Simulation summary

amorphous In-Ga mixed oxide with a molar In-to-Ga ratio of 1:5, Ga atom (neighbours O at 1.84, 1.90 and 1.90 Å; H at 1.53 Å; nearest metal Ga at 3.00 Å; 1.53 Å from the defect) at interstitial H (charge -1; as H on metal; nearest metals Ga at 1.5 Å, Ga at 2.7 Å, Ga at 2.9 Å, In at 3.2 Å and Ga at 3.3 Å)
functional: r2SCAN
remark: not checked against measurements; a learned potential made the glass; usually not the lowest form at this charge; includes a lasting rearrangement of the glass; without the cell's charged background, about 0.2 eV higher per unit of positive charge; with the core hole its sign may differ
initial-state chemical shift of the Ga 1s binding energy from its mean in the defect-free film: 0.17 eV
Ga 1s binding energy shift without final-state effects, relative to the same atom in the absence of the defect: -0.24 eV

amorphous In-Ga mixed oxide with a molar In-to-Ga ratio of 1:1, Ga atom (bonded to 5 O; 2.06 Å from the defect) at an O vacancy (charge +2; the missing O was bonded to 1 In and 2 Ga; nearest metals Ga at 2.1 Å, In at 2.3 Å, Ga at 2.4 Å, Ga at 3.0 Å and In at 3.5 Å)
functional: r2SCAN
remark: not checked against measurements; a learned potential made the glass; without the cell's charged background, about 0.2 eV higher per unit of positive charge; with the core hole its sign may differ
initial-state chemical shift of the Ga 1s binding energy from its mean in the defect-free film: 0.17 eV
Ga 1s binding energy shift without final-state effects, relative to the same atom in the absence of the defect: 0.19 eV

amorphous Ga-Zn mixed oxide with a molar Ga-to-Zn ratio of 5:1, Ga atom (bonded to 5 O; 3.56 Å from the defect) at interstitial H (charge +1; as a hydroxyl; nearest metals Ga at 2.3 Å, Ga at 2.8 Å, Ga at 2.9 Å, Zn at 2.9 Å and Ga at 3.1 Å)
functional: r2SCAN
remark: not checked against measurements; a learned potential made the glass; without the cell's charged background, about 0.2 eV higher per unit of positive charge; with the core hole its sign may differ
initial-state chemical shift of the Ga 1s binding energy from its mean in the defect-free film: -0.12 eV
Ga 1s binding energy shift without final-state effects, relative to the same atom in the absence of the defect: -0.01 eV

amorphous Ga-Zn mixed oxide with a molar Ga-to-Zn ratio of 1:1, Ga atom (bonded to 4 O; 3.21 Å from the defect) at an O vacancy holding two H (charge +2; as one H on metal and a hydroxyl; the missing O was bonded to 2 Ga and 1 Zn; nearest metals Ga at 1.7 Å, Ga at 1.9 Å, Zn at 2.3 Å, Zn at 2.7 Å and Ga at 3.4 Å)
functional: r2SCAN
remark: not checked against measurements; a learned potential made the glass; without the cell's charged background, about 0.2 eV higher per unit of positive charge; with the core hole its sign may differ
initial-state chemical shift of the Ga 1s binding energy from its mean in the defect-free film: -0.01 eV
Ga 1s binding energy shift without final-state effects, relative to the same atom in the absence of the defect: -0.02 eV

amorphous In-Ga mixed oxide with a molar In-to-Ga ratio of 1:2, Ga atom (bonded to 5 O; 3.50 Å from the defect) at an O vacancy (charge +2; the missing O was bonded to 3 Ga; nearest metals Ga at 1.9 Å, Ga at 2.2 Å, Ga at 2.6 Å, In at 2.8 Å and Ga at 3.1 Å)
functional: r2SCAN
remark: not checked against measurements; a learned potential made the glass; includes a lasting rearrangement of the glass; without the cell's charged background, about 0.2 eV higher per unit of positive charge; with the core hole its sign may differ
initial-state chemical shift of the Ga 1s binding energy from its mean in the defect-free film: -0.25 eV
Ga 1s binding energy shift without final-state effects, relative to the same atom in the absence of the defect: -0.09 eV

a-InGaZnO (In:Ga:Zn = 3:2:1), Ga atom (bonded to 4 O; 3.26 Å from the defect) at an O vacancy (charge +2; the missing O was bonded to 4 In; nearest metals In at 2.3 Å, In at 2.4 Å, In at 2.6 Å, In at 2.7 Å and Ga at 3.3 Å)
functional: r2SCAN
remark: not checked against measurements; a learned potential made the glass; the structure isn't a minimum in HSE06; without the cell's charged background, about 0.2 eV higher per unit of positive charge; with the core hole its sign may differ
initial-state chemical shift of the Ga 1s binding energy from its mean in the defect-free film: 0.36 eV
Ga 1s binding energy shift without final-state effects, relative to the same atom in the absence of the defect: 0.02 eV

amorphous Ga-Zn oxide (Ga:Zn = 2:1), Ga atom (bonded to 4 O; to 5 O without the defect; 2.61 Å from the defect) at interstitial H (charge -1; as H on metal; nearest metals Ga at 1.5 Å, Ga at 2.6 Å, Ga at 2.8 Å, Ga at 3.1 Å and Zn at 3.1 Å)
functional: r2SCAN
remark: not checked against measurements; a learned potential made the glass; usually not the lowest form at this charge; includes a lasting rearrangement of the glass; without the cell's charged background, about 0.2 eV higher per unit of positive charge; with the core hole its sign may differ
initial-state chemical shift of the Ga 1s binding energy from its mean in the defect-free film: 0.00 eV
Ga 1s binding energy shift without final-state effects, relative to the same atom in the absence of the defect: -0.04 eV

a-InGaZnO (In:Ga:Zn = 1:4:1), Ga atom (neighbours O at 1.86, 1.88, 1.94 and 2.17 Å; H at 1.64 Å; nearest metal Ga at 3.00 Å; 1.64 Å from the defect) at an O vacancy holding one H (charge -1; as H on metal; the missing O was bonded to 1 In and 2 Ga; nearest metals In at 1.8 Å, Ga at 1.8 Å, Ga at 2.4 Å, Ga at 3.2 Å and Ga at 3.3 Å)
functional: r2SCAN
remark: not checked against measurements; a learned potential made the glass; metals trap two of the electrons, and in HSE06 such forms are almost never as stable as charge +1; without the cell's charged background, about 0.2 eV higher per unit of positive charge; with the core hole its sign may differ
initial-state chemical shift of the Ga 1s binding energy from its mean in the defect-free film: -0.29 eV
Ga 1s binding energy shift without final-state effects, relative to the same atom in the absence of the defect: 0.05 eV

a-InGaZnO (In:Ga:Zn = 1:1:4), Ga atom (bonded to 4 O; 3.98 Å from the defect) at an O vacancy (charge +2; the missing O was bonded to 1 In and 3 Zn; nearest metals Zn at 1.8 Å, Zn at 2.0 Å, Zn at 2.2 Å, In at 2.4 Å and Ga at 3.5 Å)
functional: r2SCAN
remark: not checked against measurements; a learned potential made the glass; without the cell's charged background, about 0.2 eV higher per unit of positive charge; with the core hole its sign may differ
initial-state chemical shift of the Ga 1s binding energy from its mean in the defect-free film: -0.25 eV
Ga 1s binding energy shift without final-state effects, relative to the same atom in the absence of the defect: 0.02 eV

amorphous In-Ga-Zn oxide (In:Ga:Zn = 1:1:2), Ga atom (bonded to 4 O; 2.70 Å from the defect) at an O vacancy (charge +2; the missing O was bonded to 1 In and 2 Ga; nearest metals Ga at 1.8 Å, In at 2.4 Å, Ga at 2.7 Å, Ga at 3.2 Å and In at 3.6 Å)
functional: r2SCAN
remark: not checked against measurements; a learned potential made the glass; without the cell's charged background, about 0.2 eV higher per unit of positive charge; with the core hole its sign may differ
initial-state chemical shift of the Ga 1s binding energy from its mean in the defect-free film: 0.43 eV
Ga 1s binding energy shift without final-state effects, relative to the same atom in the absence of the defect: 0.19 eV

am-InGaZnO$_4$, Ga atom (bonded to 4 O; 3.28 Å from the defect) at an O vacancy with one H 2.2 Å away (charge -1; as H on metal; the missing O was bonded to 1 Ga and 2 Zn; the metals nearest to the vacant site are Zn at 1.6 Å, Ga at 1.7 Å, Zn at 1.7 Å, Zn at 2.7 Å and Zn at 3.3 Å)
functional: r2SCAN
remark: not checked against measurements; a learned potential made the glass; it may ionize in a larger cell; metals trap two of the electrons, and in HSE06 such forms are almost never as stable as charge +1; without the cell's charged background, about 0.2 eV higher per unit of positive charge; with the core hole its sign may differ
initial-state chemical shift of the Ga 1s binding energy from its mean in the defect-free film: -0.22 eV
Ga 1s binding energy shift without final-state effects, relative to the same atom in the absence of the defect: -0.04 eV

amorphous Ga2O3, Ga atom (bonded to 4 O; to 5 O without the defect; 3.98 Å from the defect) at an O vacancy (charge +2; the missing O was bonded to 3 Ga; nearest metals Ga at 2.4 Å, Ga at 2.5 Å, Ga at 2.7 Å, Ga at 3.1 Å and Ga at 3.7 Å)
functional: r2SCAN
remark: not checked against measurements; a learned potential made the glass; includes a lasting rearrangement of the glass; without the cell's charged background, about 0.2 eV higher per unit of positive charge; with the core hole its sign may differ
initial-state chemical shift of the Ga 1s binding energy from its mean in the defect-free film: 0.30 eV
Ga 1s binding energy shift without final-state effects, relative to the same atom in the absence of the defect: 0.12 eV